Sr4RuO6 (space group R-3c, No. 167) was studied in DFT-r2SCAN, where its heat of formation equals -2.6 eV per atom.
Sn3S4Se2 (space group P3m1, No. 156) was studied in rVV10, where its heat of formation equals -0.4 eV per atom.
BaCaCu2Si2 (space group P-3m1, No. 164) was studied in DFT-HSE06 (remark: doubtful: it includes the strain energy of another functional's geometry), where its heat of formation equals -0.3 eV per atom.
Within DFT-PBEsol, SnGeTa2O6 (space group C2, No. 5) is found to have a heat of formation of -2.2 eV per atom.